DFT results

Formula, Symmetry, Case, Functional, Remark, Result, observed
RuIr3O8, R-3, -, r2SCAN meta-GGA, -, calculated E_gap 0.00 eV, -
Nb4AsP3, C2, "+1.5% biaxial strain in the (001) plane, other dimensions held", PET-OMAD-S (machine-learned potential), -, E_strained − E_unstrained 9.026 meV per atom; average in-plane stress (tensile positive) 5.806 GPa, -
zinc-blende HgSe, -, -, r2SCAN meta-GGA, -, bulk elastic modulus 50 GPa, bulk modulus = 50 GPa (zincblende)
La2FeTiS6, Fm-3m, -, GGA-PBEsol, -, formation energy -1.45 eV atom⁻¹, -
LaTaO4, P2/c, -, GGA-PBE, -, formation energy -3.24 eV atom⁻¹, -
CuGaSeTe, P-6m2, -, PBE+D3(BJ), -, lowest optical phonon frequency at Γ (imaginary shown as negative) 21.48 1/cm, -
In4PAs3, Pmm2, -, GGA-PBEsol, -, first-shell As bond distance (max.) 2.642 Å, -
HfSnS4, P3m1, "+1.5% shear, axes [1-100] and [11-20]", r2SCAN+D3(BJ), doubtful, direction-averaged hole mass m_h (harmonic mean) 0.933 m0, -
AgInSeS, I2_12_12_1, in the AgGaSeS lattice, GGA-PBEsol, doubtful: the gap is so narrow that the bands may be inverted, average electron effective mass 0.06 m0, -
LuInO3, R-3, -, r2SCAN meta-GGA, -, formation energy -2.84 eV atom⁻¹, -
SnSi9, Cm, -, GGA-PBE, -, formation energy 0.05 eV atom⁻¹, -
Bi4SeTe5, -, sheet, PBEsol+D3, doubtful, EA 4.74 eV, -